transition-state theory on r²SCAN+rVV10 run on clean molybdenum (110) surface, reaction MoO2Cl2 → MoO2Cl* + Cl* at a full inhibitor layer of pinacolborane (bound by HBpin → BC6H12O2* + ½ H2; 2.6 per nm²), less one molecule per cell,, in-plane cell area 1.54 nm², pressure of the gas 10 Pa (remark: not checked against measurements; the product can fall back, so it assumes a further step that takes 1 s; with estimated vibrations) finished: log10(net TOF / s⁻¹) at 250 °C, without competing reactions = 0.0, log10(net TOF / s⁻¹) at 400 °C, without competing reactions = 0.0, log10(net TOF / s⁻¹) at 550 °C, without competing reactions = 0.0
transition-state theory on r²SCAN+rVV10 run on disordered RuO2 layer on Ru(0001), with 3.8 OH per nm² (a model of ruthenium's native oxide), reaction C4H9S* + H2O → BuSH + OH* at a full inhibitor layer of butanethiol (bound by BuSH + OH* → C4H9S* + H2O; 3.8 per nm²), 1.57 nm² cell, gas at 10 Pa (remark: this method missed its lab check on layers' densities and losses; a higher saddle may lie on the way; a structure isn't fully relaxed; its electronic state is in doubt; one patch of a glass that a learned potential made; the loss may only thin the layer) finished: log10(net TOF / s⁻¹) at 150 °C, without competing reactions = -11.9, log10(net TOF / s⁻¹) at 250 °C, without competing reactions = -8.5, log10(net TOF / s⁻¹) at 350 °C, without competing reactions = -6.6, log10(net TOF / s⁻¹) at 450 °C, without competing reactions = -5.4
transition-state theory on optB88-vdW//r²SCAN+rVV10 run on amorphous SiO2 with 4.1 OH/nm², reaction Ir(MeCp)(chd) → Ir(MeCp)* + chd (Ir(MeCp)(chd) = (1,3-cyclohexadiene)(methylcyclopentadienyl)iridium), in-plane cell area 1.45 nm², pressure of the gas 10 Pa (remark: r2SCAN+rVV10 missed its lab check on sticking probabilities; one patch of a glass that a learned potential made; the adsorbed product is no minimum; the products lie above the transition state; the slab has a lower form; with estimated vibrations) finished: log10(net TOF / s⁻¹) at 150 °C, without competing reactions = -28.6, log10(net TOF / s⁻¹) at 250 °C, without competing reactions = -22.0, log10(net TOF / s⁻¹) at 350 °C, without competing reactions = -17.8, log10(net TOF / s⁻¹) at 450 °C, without competing reactions = -14.8
transition-state theory on optB88-vdW//r²SCAN+rVV10 run on clean ruthenium (0001) surface, reaction HfCp2Me2 → C12H15Hf* + H* (by C-H scission; HfCp2Me2 = bis(cyclopentadienyl)dimethylhafnium) at a full inhibitor layer of bis(dimethylamino)dimethylsilane (bound by SiMe2(NMe2)2 → SiC6H17N2* + ½ H2; 1.9 per nm²), less one molecule per cell,, in-plane cell area 1.57 nm², pressure of the gas 10 Pa (remark: not checked against measurements; assumes that the H is carried off; with estimated vibrations) finished: log10(net TOF / s⁻¹) at 150 °C, without competing reactions = 4.1, log10(net TOF / s⁻¹) at 250 °C, without competing reactions = 4.1, log10(net TOF / s⁻¹) at 350 °C, without competing reactions = 4.0
transition-state theory on r²SCAN+rVV10 run on clean TiN(100), reaction [C4H9S]* + InMe3 → Me* + [C4H9S]InMe2 (InMe3 = trimethylindium) at a full inhibitor layer of butanethiol (bound by BuSH → C4H9S* + ½ H2; 5.6 per nm²), in-plane cell area 1.78 nm², pressure of the gas 10 Pa (remark: not checked against measurements; from a constrained structure, not a true saddle; in the adsorbed product the ligand only bridges to the surface; its electronic state is in doubt; other bonds change too; the constraint may raise the top; the reference layer relaxed to a lower form; with estimated vibrations) finished: log10(net TOF / s⁻¹) at 150 °C, without competing reactions = -20.4, log10(net TOF / s⁻¹) at 250 °C, without competing reactions = -16.7, log10(net TOF / s⁻¹) at 350 °C, without competing reactions = -14.2
transition-state theory on optB88-vdW//r²SCAN+rVV10 run on amorphous HfO2 with 6.7 OH/nm², reaction OctPO3H2* → OctPO3H2 at a full inhibitor layer of octylphosphonic acid (bound by OctPO3H2 + OH* → PC8H17O3* + H* + H2O; 5.0 per nm²), 1.19 nm² surface unit cell (remark: r2SCAN+rVV10 missed its lab check on layers' densities and losses; from a constrained structure, not a true saddle; one patch of a glass that a learned potential made; the loss may only thin the layer; with estimated vibrations) finished: log10(net TOF / s⁻¹) at 150 °C, without competing reactions = -8.0, log10(net TOF / s⁻¹) at 250 °C, without competing reactions = -2.0, log10(net TOF / s⁻¹) at 350 °C, without competing reactions = 2.1, log10(net TOF / s⁻¹) at 450 °C, without competing reactions = 5.0
transition-state theory on r²SCAN+rVV10 run on clean tungsten (110) surface, reaction Mo(cht)(CO)3 → C10H7MoO3* + H* (by C-H scission; Mo(cht)(CO)3 = tricarbonyl(cycloheptatriene)molybdenum) at a full inhibitor layer of pyridine (bound by pyridine → C5H4N* + ½ H2; 4.7 per nm²), in-plane cell area 1.48 nm², pressure of the gas 10 Pa (remark: not checked against measurements; a product has no bond to the surface, and might desorb; the inhibitors move aside, over an unknown barrier; the reference layer relaxed to a lower form; with estimated vibrations) finished: log10(net TOF / s⁻¹) at 150 °C, without competing reactions = -29.6, log10(net TOF / s⁻¹) at 250 °C, without competing reactions = -24.9, log10(net TOF / s⁻¹) at 350 °C, without competing reactions = -21.6
transition-state theory on optB88-vdW//r²SCAN+rVV10 run on a-Si3N4 with 4.3 NH2/nm² and 4.3 NH/nm², reaction [C6H12BO2]* + Ru(tmm)(CO)3 → [C6H12BO2]Ru(tmm)(CO)2* + CO (Ru(tmm)(CO)3 = tricarbonyl(trimethylenemethane)ruthenium) at a full inhibitor layer of pinacolborane (bound by HBpin + H* → BC6H12O2* + H2; 1.7 per nm²), in-plane cell area 1.16 nm², pressure of the gas 10 Pa (remark: not checked against measurements; its edge-sharing tetrahedra may be unusually reactive; one patch of a glass that a learned potential made; the slab has a lower form; with estimated vibrations) finished: log10(net TOF / s⁻¹) at 150 °C, without competing reactions = -16.2, log10(net TOF / s⁻¹) at 250 °C, without competing reactions = -13.1, log10(net TOF / s⁻¹) at 350 °C, without competing reactions = -11.0
transition-state theory on r²SCAN+rVV10 run on Si(100)-(2×1), with one H on each dimer atom, reaction Si-H* + MoO2(acac)2 → Si-MoO2(acac)* + Hacac (MoO2(acac)2 = bis(acetylacetonato)dioxomolybdenum), 2.36 nm² cell, gas at 10 Pa (remark: this method missed its lab check on sticking probabilities; with estimated vibrations) finished: log10(net TOF / s⁻¹) at 150 °C, without competing reactions = -18.5, log10(net TOF / s⁻¹) at 250 °C, without competing reactions = -15.5, log10(net TOF / s⁻¹) at 350 °C, without competing reactions = -13.4, log10(net TOF / s⁻¹) at 450 °C, without competing reactions = -11.8
transition-state theory on rev-vdW-DF2//r²SCAN+rVV10 run on clean platinum (111) surface, reaction C2H3O2* + H2O → AcOH + OH* at a full inhibitor layer of acetic acid (bound by AcOH → C2H3O2* + ½ H2; 7.2 per nm²), in-plane cell area 1.67 nm², pressure of the gas 10 Pa (remark: r2SCAN+rVV10 missed its lab check on layers' densities and losses; a higher saddle may lie on the way; includes a rearrangement of the surface) finished: log10(net TOF / s⁻¹) at 150 °C, without competing reactions = -2.6, log10(net TOF / s⁻¹) at 250 °C, without competing reactions = -1.8, log10(net TOF / s⁻¹) at 350 °C, without competing reactions = -1.4, log10(net TOF / s⁻¹) at 450 °C, without competing reactions = -1.1
transition-state theory on optB88-vdW//r²SCAN+rVV10 run on clean copper (111) surface, reaction C8H17S* → C8H17* + S* at a full inhibitor layer of 1-octanethiol (bound by OctSH → C8H17S* + ½ H2; 6.1 per nm²), 1.48 nm² surface unit cell (remark: r2SCAN+rVV10 missed its lab check on layers' densities and losses; the product can fall back, so it assumes a further step that takes 1 s; the products may lie far above their lowest places; with estimated vibrations) finished: log10(net TOF / s⁻¹) at 150 °C, without competing reactions = -14.6
transition-state theory on optB88-vdW//r²SCAN+rVV10 run on bare cubic TaN(100), distorted, reaction [C2H5O]* + Hf(NMe2)4 → NMe2* + [C2H5O]Hf(NMe2)3 (Hf(NMe2)4 = tetrakis(dimethylamido)hafnium) at a full inhibitor layer of ethanol (bound by EtOH → C2H5O* + ½ H2; 7.8 per nm²), in-plane cell area 1.54 nm², pressure of the gas 10 Pa (remark: not checked against measurements; a structure isn't fully relaxed; a surface atom is drawn up, over an unknown barrier; from a constrained structure, not a true saddle; its electronic state is in doubt; the final products' energy is unknown; the ideal slab's distortion is peculiar to this cell; with estimated vibrations) finished: log10(net TOF / s⁻¹) at 150 °C, without competing reactions = -50.1, log10(net TOF / s⁻¹) at 250 °C, without competing reactions = -42.2, log10(net TOF / s⁻¹) at 350 °C, without competing reactions = -36.8
transition-state theory on rev-vdW-DF2//r²SCAN+rVV10 run on (0001) surface of wurtzite CoO bearing 5.7 bridging OH groups per square nanometre, representing cobalt native oxide, reaction C3H9Si* + H2O → C3H10OSi + H* at a full inhibitor layer of (dimethylamino)trimethylsilane (bound by SiMe3(NMe2) + H* → SiC3H9* + C2H7N; 2.8 per nm²), in-plane cell area 1.40 nm², pressure of the gas 10 Pa (remark: r2SCAN+rVV10 missed its lab check on layers' densities and losses; a higher saddle may lie on the way; a lower path may exist; includes a rearrangement of the surface; the saddle covers only part of the step; this method nearly closes the oxide's gap; with estimated vibrations) finished: log10(net TOF / s⁻¹) at 150 °C, without competing reactions = -9.7, log10(net TOF / s⁻¹) at 250 °C, without competing reactions = -7.8, log10(net TOF / s⁻¹) at 350 °C, without competing reactions = -6.5, log10(net TOF / s⁻¹) at 450 °C, without competing reactions = -5.6
transition-state theory on optB88-vdW//r²SCAN+rVV10 run on clean rhodium (111) surface, reaction [C6H6N]* + Ru(tmm)(CO)3 → [C6H6N]Ru(tmm)(CO)2* + CO (Ru(tmm)(CO)3 = tricarbonyl(trimethylenemethane)ruthenium) at a full inhibitor layer of aniline (bound by aniline → C6H6N* + ½ H2; 3.0 per nm²), in-plane cell area 0.99 nm², pressure of the gas 10 Pa (remark: not checked against measurements; an unconfirmed saddle; its electronic state is in doubt; r2SCAN+rVV10's magnetism here may be an artefact; with estimated vibrations) finished: log10(net TOF / s⁻¹) at 150 °C, without competing reactions = -12.5, log10(net TOF / s⁻¹) at 250 °C, without competing reactions = -10.6, log10(net TOF / s⁻¹) at 350 °C, without competing reactions = -9.2
transition-state theory on r²SCAN+rVV10 run on amorphous Al2O3 with 7.2 OH/nm², reaction SiMe2(NMe2)2 → SiMe2(NMe2)* + NMe2* (with one of the surface's OH pulled off it and onto the Si in the product's settled form, so that the unit has no bond to the surface; SiMe2(NMe2)2 = bis(dimethylamino)dimethylsilane), in-plane cell area 1.11 nm², pressure of the gas 10 Pa (remark: this method missed its lab check on sticking probabilities; a product has no bond to the surface, and might desorb; one patch of a glass that a learned potential made; other bonds change too; the product can fall back, so it assumes a further step that takes 1 s; the saddle covers only part of the step; the slab has a lower form; with estimated vibrations) finished: log10(net TOF / s⁻¹) at 150 °C, without competing reactions = -9.4, log10(net TOF / s⁻¹) at 250 °C, without competing reactions = -8.7, log10(net TOF / s⁻¹) at 350 °C, without competing reactions = -8.1, log10(net TOF / s⁻¹) at 450 °C, without competing reactions = -8.6
transition-state theory on r²SCAN+rVV10 run on hydroxylated monoclinic ZrO2(-111), with 4.5 bridging OH per nm², carrying the product of O-H* + Ru(dmpd)2 → O-Ru(dmpd)* + Hdmpd, reaction Ru(dmpd)* + H2 → RuH* + Hdmpd, in-plane cell area 1.33 nm², pressure of the gas 10 Pa (remark: not checked against measurements; a structure isn't fully relaxed; includes a rearrangement of the surface; the precursor's own reaction is doubtful; the product can fall back, so it assumes a further step that takes 1 s; with estimated vibrations) finished: log10(net TOF / s⁻¹) at 150 °C, without competing reactions = -12.2, log10(net TOF / s⁻¹) at 250 °C, without competing reactions = -12.0, log10(net TOF / s⁻¹) at 350 °C, without competing reactions = -11.9, log10(net TOF / s⁻¹) at 450 °C, without competing reactions = -11.8